Simulation summary

Compound & Space group & System & Theory & Remark & Result \\
\hline
CrTi$_3$TaC$_5$ & R3m, rhombohedral & Nb atom occupying a Ti lattice site (NbTi) (site 3 of 3), 1 in 12 & PBEsol & doubtful: the cells may differ in a second way, such as a distortion that only some of them made, so their differences needn't come from the stated change & density of states within about 0.4 eV of the Fermi level 0.330 states/eV per atom; spin polarisation near the Fermi level 7.26 %; net spin moment of the cell 0.776 μB; largest spin moment on one atom 0.661 μB \\
HfZrGa6 & P4/mmm & - & BEEF-vdW & - & density of states within about 0.4 eV of the Fermi level 0.403 states/eV per atom \\
Sn$_4$BiTe$_5$ & I4/m, tetragonal & (110) facet, 7.0 Å film & HSE06 & - & computed band gap 0.00 eV \\
LaYMn$_4$Si$_4$ & P4/mmm, tetragonal & neutral Mn on the Si site (MnSi) (4-fold site), 30-atom cell, from the pure elements & PBEsol & doubtful & defect formation energy 2.22 eV \\
Ca$_2$HfO$_4$ & Pbam, orthorhombic & - & DD-PBE0 & - & computed widest gap near the Fermi level 6.386 eV; computed gap between filled and empty levels 6.386 eV \\
CrClBr$_2$ & C2/m, monoclinic & ultrathin sheet, 2 layers & r2SCAN+rVV10 & - & largest spin moment on one atom 3.014 μB \\
Sc3Hf2ZrIr6 & Cmmm & - & PET-OMat-S (machine-learned potential) & - & shear modulus (Hill average) 67.03 GPa; Young's modulus (Hill average) 177.5 GPa; highest zone-centre vibration of the computed cell 272.1 cm⁻¹; energy of mixing from ScHfIr2 and ScZrIr2 in the P4/mmm structure 1.862 meV/atom; Poisson's ratio (Hill average) 0.324; longitudinal speed of sound in a polycrystal 4.314 km/s \\
Zr3Ru2Si4 & C2/m & (010) surface, 8.0 Å film & r2SCAN & - & mean distance to the nearest neighbour 2.487 Å; distance between the film's outermost nuclei 6.242 Å; shortest distance between two atoms 2.297 Å \\
ThCr2Si2-type SrCo$_2$Si$_2$ & - & neutral Si on the Co site (SiCo), 25-atom cell, from the pure elements & r2SCAN & - & defect formation energy 1.37 eV \\
LuTlS$_2$ & R$\bar{3}$m, rhombohedral & (11$\bar{2}$0) facet, 3.9 Å film & GAM & - & computed smallest direct gap 2.490 eV \\
ordered ScAs$_{0.5}$Sb$_{0.5}$ & R$\bar{3}$m, rhombohedral & (11$\bar{2}$0) facet, 5.9 Å film & HSE06 & - & computed band gap 0.00 eV \\
NiGeO$_3$ & R$\bar{3}$, rhombohedral & (0001) facet, 9.1 Å film & HISS & - & electron affinity 1.63 eV \\
Mn4C & Pm-3m & neutral Mn vacancy (12-fold site), 40-atom cell & r2SCAN+rVV10 & - & density of states within about 0.4 eV of the Fermi level 0.741 states/eV per atom; spin polarisation near the Fermi level -30.89 %; net spin moment of the cell 95.06 μB; largest spin moment on one atom 3.992 μB \\
MgIrRhAl & F-43m & - & PET-OMat-S (machine-learned potential) & - & shear modulus (Hill average) 94.73 GPa; Young's modulus (Hill average) 239.8 GPa; elastic constant C11 288.8 GPa; elastic constant C12 111.4 GPa; elastic constant C44 98.95 GPa; Poisson's ratio (Hill average) 0.266 \\
YRh$_2$Zn$_2$ & P4/mbm, tetragonal & (100) facet, 18.0 Å film & HSE12 & - & work function 4.25 eV \\
ordered ZrGe$_{0.5}$Si$_{0.5}$O$_4$ & C2, monoclinic & - & HSE06@PBE & - & computed band gap 6.35 eV \\
ordered Mg$_{0.25}$Cd$_{0.75}$S$_{0.75}$Se$_{0.25}$ & Cm, monoclinic & (010) facet, 6.2 Å film & PET-OMAD-S (machine-learned potential) & - & surface energy 0.47 J/m² \\
Fe$_3$PtPd$_2$ & Pmmm, orthorhombic & - & r2SCAN & - & net moment 1.73 μB per atom \\
Cr3Ni & Pm-3n & Pt substituting for Ni, 1 in 8 & PBEsol & - & substitution energy -0.30 eV \\
Na$_2$H$_6$N$_4$C$_4$O$_5$F & Cm, monoclinic & middle pair & HISS & doubtful: it includes the strain energy of another functional's geometry & interaction energy of the pair (negative for attraction) -0.958 eV \\
LaUAs$_2$ & P4/mmm, tetragonal & - & PBEsol & without LO-TO splitting & top optical phonon 215 cm⁻¹ \\
HfMoSb$_4$ & Cm, monoclinic & - & r2SCAN & - & lattice constant a 10.31 Å; lattice constant b 3.668 Å; lattice constant c 8.439 Å \\
ZrCoGe & P4/nmm, tetragonal & - & r2SCAN+rVV10 & doubtful: it includes the strain energy of another functional's geometry & energy of formation -0.67 eV per atom \\
Ba5Ca & P-62m & - & LDA & - & energy of formation 0.01 eV per atom \\
FePdNi2N & P4/mmm & P substituting for N, 1 in 6 & PBEsol+DMFT & - & largest lasting moment of a d shell in the paramagnet 2.569 μB; largest instantaneous moment of a d shell 2.792 μB \\
Pb$_5$Ge$_3$O$_{11}$ & P3, trigonal & Bi atom occupying a Pb lattice site (BiPb) (site 7 of 9), 1 in 15 & MACE-MPA-0 (machine-learned potential) & - & substitution energy 0.14 eV \\
ordered PbS$_{0.8}$Se$_{0.2}$ & I4/m, tetragonal & (110) facet, 13.3 Å film & HSE06 & - & electron affinity 3.16 eV \\
ZrTi$_2$SnS$_8$ & P2/m, monoclinic & Nb atom occupying a Sn lattice site (NbSn), 1 in 4 & vdW-DF-cx & doubtful: it includes the strain energy of another functional's geometry & substitution energy -2.56 eV \\
TlOCl & - & Br atom occupying a Cl lattice site (BrCl) in a sheet, 1 in 8 & r2SCAN & doubtful & ionization potential 7.72 eV \\
ZnCdSn2O6 & R32 & - & DD-r2SCANH & - & median energy of the optical transitions 10.98 eV \\
Sn3Ge4SeTe6 & Cm & neutral Se-on-Te antisite (site 6 of 6), 42-atom cell, from the pure elements & PET-OMAD-S (machine-learned potential) & doubtful & defect formation energy -0.21 eV \\
TaSe$_3$ & P2$_1$/m, monoclinic & Fe atom occupying a Ta lattice site (FeTa) (site 2 of 2), 1 in 8 & rVV10 & - & density of states within about 0.4 eV of the Fermi level 0.312 states/eV per atom; spin polarisation near the Fermi level 2.43 %; net spin moment of the cell 3.088 μB; largest spin moment on one atom 2.850 μB \\